Computed values

The band of the skeletal bend at CH bonded to two C and Ir (mixed with the antisymmetric Ir-C stretch of CH bonded to two C and Ir; skeletal bend at Ir bonded to four C and O; the 4th highest in wavenumber of 4 such; one mode per cell) at the reacting site after the step O-H* + Ir(MeCp)(chd) → O-Ir(chd)* + MeCpH (chd = 1,3-cyclohexadiene) on (101) surface of α-cristobalite SiO2 with 4.9 Q³ silanols/nm² (cell covering 1.6 square nanometres) was studied in r2SCAN+rVV10 (remark: such values missed their lab check in r2SCAN+rVV10; the product may have lower forms), where its harmonic frequency equals 451 cm^-1 and its harmonic frequency with H replaced by D equals 410 cm^-1.
Within r2SCAN+rVV10, the band of the O-H stretch of hydrogen-bonded OH bonded to two Al (2 modes per cell) at the reacting site before the step O-H* + Ru(EtCp)2 → O-Ru(EtCp)* + EtCpH on (0001)-oriented α-Al2O3 with a hydroxylated surface (15.3 bridging OH sites/nm²) (cell covering 1.4 square nanometres) (remark: such values missed their lab check in r2SCAN+rVV10) is found to have a harmonic freq. (intensity-weighted avg.) of 3583 cm^-1 and a harmonic frequency with H replaced by D of 2608 cm^-1.
Within r2SCAN+rVV10, a gain peak (mostly the C-O stretch of O bonded to C and Ru) in the infrared difference spectrum (after less before, reacting groups only, field normal to the surface, 20 cm-1 line width) of the step Cu(acac)2 → Cu(acac)* + acac* on clean Ru(0001) (cell covering 1.0 square nanometres) (remark: such values missed their lab check in r2SCAN+rVV10; the product may have lower forms) is found to have a harmonic frequency of 1292 cm^-1.
A pair made of Hf-site W and Hf-site Si in monoclinic HfO2 [P21/c, monoclinic] (charge 0, C1 symmetry, local vibrational mode: the 2nd highest of 2, mainly a stretch of O-Si) was studied in r2SCAN (remark: its lab check passed, but had no case like this; may lie within the host's longitudinal optical band), where its harmonic vibrational frequency equals 859 cm^-1, its harmonic vibrational frequency with silicon-30 substituted for the defect's silicon-28 atom equals 852 cm^-1 and its harmonic vibrational frequency with ¹⁸O substituted for ¹⁶O at an O site 1.66 Å from the defect Si atom equals 832 cm^-1.
Within r2SCAN+rVV10, the band of the rock of CH3 bonded to N (mixed with the antisymmetric N-C stretch of CH3 bonded to N; the 4th highest in wavenumber of 4 such; one mode per cell) at the reacting site after the step N-H* + SiMe3(NMe2) → N-SiMe2(NMe2)* + CH4 on β-Si3N4(0001) functionalized with NH2 at 6.0/nm² and NH at 6.0/nm² (cell covering 1.5 square nanometres) (remark: such values missed their lab check in r2SCAN+rVV10; the product may have lower forms) is found to have a harmonic frequency of 1078 cm^-1 and a harmonic frequency with H replaced by D of 834 cm^-1.
The band of the torsion of OH bonded to Si (one mode per cell) at the reacting site before the step O-H* + O-MoO2Cl* → (O)2MoO2* + HCl (earlier: MoO2Cl2 binds at O-H and loses Cl as HCl) on Si(100)-2×1 saturated with one OH and one H per dimer (OH groups aligned on one side of the row) (cell covering 1.2 square nanometres) was studied in PBEsol (remark: another conformer than in r2SCAN+rVV10), where its harmonic frequency equals 648 cm^-1.
Within r2SCAN+rVV10, the band of the Ir-H stretch of IrH bonded to 9 Ir (2 modes per cell) at the reacting site after the step H2 → H* + H* (H2 dissociates at a bond to H) on bare Ir(111) (1.0 nm² cell) (remark: such values missed their lab check in r2SCAN+rVV10; the product may have lower forms) is found to have a harmonic freq. (intensity-weighted avg.) of 2198 cm^-1, a Morse estimate of the anharmonic vibrational wave number of 2114 cm^-1 and a harmonic frequency with H replaced by D of 1558 cm^-1.